{"compound": "HgNa2O2", "space_group": "I4/mmm", "system": "-1.5% strain along [100], no Poisson relaxation", "method": "GGA-PBEsol", "mean NN distance [Å]": 2.127, "minimum distance from Na to its nearest neighbors [Å]": 2.334, "maximum distance from Na to its first-shell neighbors [Å]": 2.413}